r2SCAN+rVV10 predicts that a shorted capacitor of polar (Pca21) Hf0.5Zr0.5O2 (111) between Ru(0001) electrodes (6 cation planes thick, ordered alloy, hcp Ru strained to fit the film, abrupt single-domain model, polarization counted from cubic fluorite, with In in place of all the outermost cations and 1/2 O removed for each outermost cation at its top interface) (remark: not checked against measurements) has a difference between the polarities in the two interfaces' mean electron barrier (polarized up minus down) of 0.05 eV, an energy difference between the polarities (polarized up minus down) of -0.70 J/m² and a voltage on the top electrode that makes both polarities equally stable (to first order) of 1.01 V.
RPBE on r2SCAN+rVV10 geometries gives a shorted capacitor of wurtzite Al0.67Sc0.33N (0001) between Pt(111) electrodes (8 cation planes thick, ordered alloy with zigzag chains of the rarer cation, fcc Pt strained to fit the film, abrupt single-domain model, with Al in place of the metal of the electrode's first plane at its top interface) (remark: not checked against measurements; an electrode reconstructed) a difference between the polarities in the two interfaces' mean electron barrier (polarized up minus down) of -0.55 eV and an energy difference between the polarities (polarized up minus down) of 3.93 J/m².
TASK on r2SCAN+rVV10 geometries gives a shorted ferroelectric capacitor with P4mm PbZr0.5Ti0.5O3(001) meeting the terminal Ir plane of IrAl(001) at both interfaces (16 cation planes thick, ending in (Zr,Ti)O2 below and PbO above, ordered alloy, CsCl-type IrAl strained to fit the film, abrupt single-domain model) (remark: not checked against measurements; the electrode is strained by up to 5.7%; sensitive to the k-mesh; carriers spilled into the film in r2SCAN+rVV10, so barriers and fields reflect a pinned band edge, not the interface) a difference between the polarities in the two interfaces' mean electron barrier (polarized up minus down) of 0.85 eV.
r2SCAN+rVV10 predicts that a polar Pca2_1 ZrO2(001) slab between the Ti faces of two TiN(111) electrodes shorted together (8 cation planes thick, rock-salt TiN strained to fit the film, abrupt single-domain model, polarization counted from cubic fluorite, with 1/2 O added for each outermost cation at its top interface) (remark: not checked against measurements; a band edge is near the Fermi level in r2SCAN+rVV10, so carriers may spill into the film; electrons in the film probably pin an interface's barrier) has a difference between the polarities in the two interfaces' mean electron barrier (polarized up minus down) of 0.23 eV.